Formula  Symmetry  System  Method  Result
MoO₅S  P4/n  -  r2SCAN+U  bulk modulus K 89 GPa
skutterudite Ge₃Ir₂Se₃  -  -  r2SCAN meta-GGA  modulus of rigidity (G) 77 GPa; elastic modulus 190 GPa
CuLu  Cmcm  -  r2SCAN+rVV10  density 10.19 g/cm3; energy above the lowest-energy combination of other phases 22 meV/atom; E_coh 4.62 eV atom⁻¹; DOS(EF) 0.73 per eV per atom
SnZnNiSc  F4̄3m  -  DFT (PBEsol)  bulk modulus K 111 GPa
BiAl₂Sb  I4̄2d  -  r2SCAN+rVV10  calculated bandgap 1.09 eV
InSiSe  R3̄m  -  r2SCAN meta-GGA  magnetic moment 0.00 Bohr magnetons per atom
Au₂BiSbTe₂  Cc  temperature: 300  Boltzmann equation in PET-MAD, on a structure that the potential relaxed and DFT didn't  average lattice thermal conductivity at 300 K from the Boltzmann transport equation with a machine-learned potential 0.97 W/m·K; lattice contribution to the thermal conductivity at 300 K, maximum over all directions (Boltzmann transport, machine-learnt potential) 1.26 W/m·K; smallest eigenvalue of κ_lat (ML potential, phonon BTE, T = 300 K) 0.62 W/m·K; MLIP-based Boltzmann-transport lattice thermal conductivity anisotropy (highest/lowest direction) at 300 K 2.05; direction-averaged LTC in the isotopically pure limit at 300 K (MLP-based phonon BTE) 0.97 W/m·K; MLIP-BTE average phonon linewidth normalized by frequency at 300 K 2.15 %
InMoS2  R-3m  -  r2SCAN+rVV10  modulus of rigidity (G) 25.1 GPa; elastic modulus 64.5 GPa
InGaF6  Pn-3  -  r2SCAN meta-GGA  bulk modulus K 36 GPa
Ba3GaN3  P63/m  -  r2SCAN meta-GGA  atomic volume 22.9 Å³/atom
Al2VO4  Imma  -  r2SCAN+U  density 4.17 g/cm3; energy above the lowest-energy combination of other phases 60 meV/atom
In₅As₃S₃  Pmm2  -  HSE06 hybrid DFT  calculated minimum direct energy gap 1.00 eV
WVO₄  C2/m  -  r2SCAN meta-GGA  density 7.82 g/cm3; energy above the lowest-energy combination of other phases -12 meV/atom; E_coh 6.44 eV atom⁻¹
CuLi₂O₃  C2/m  -  r2SCAN+U+rVV10  density 4.23 g/cm3; energy above the lowest-energy combination of other phases 88 meV/atom; DOS(EF) 0.31 per eV per atom
Na2Sr2(SO4)3  I213  -  HSE06 hybrid DFT  calculated bandgap 7.13 eV
fluorite-type NiSi₂  -  start: PBEsol  G0W0@PBEsol  inelastic lifetime τ of 2 eV electrons from PBEsol-based G0W0 10.6 fs; electron inelastic mean free path at 2 eV (G0W0 on top of PBEsol) 8.1 nm; quasihole lifetime at 2 eV from one-shot GW on top of PBEsol 14.4 fs; PBEsol+G₀W₀ inelastic mean free path (IMFP) of 2 eV holes 8.5 nm; electron inelastic mean free path at 5 eV (G0W0 on top of PBEsol) 3.5 nm